Within DFT-HSE06, an O vacancy with added NH near the interface of orthorhombic Hf0.5Zr0.5O2(100) on amorphous Al2O3 (0.7 Å into the amorphous Al2O3 from interface 1) (remark: one site in one model; a lower structure may be missing; not checked against measurements) is found to have a binding energy (positive if bound) relative to a free NH radical (charge +2 before and after) of 0.90 eV, a binding energy (positive if bound) relative to a free NH radical (Fermi level at the VBM of orthorhombic Hf0.5Zr0.5O2) of 0.90 eV and a binding energy (positive if bound) relative to a free NH radical (Fermi level at mid-gap of orthorhombic Hf0.5Zr0.5O2) of 2.64 eV.